HSE06 hybrid DFT run on Al2CuISe3 [P1] finished: calculated direct gap Eg^dir = 3.01 eV, mass per unit volume = 4.38 g cm⁻³, energy above the convex hull of competing phases = 83 meV per atom
HSE06 hybrid DFT run on Cd3HgSe4 [P-43m] finished: calculated direct gap Eg^dir = 1.06 eV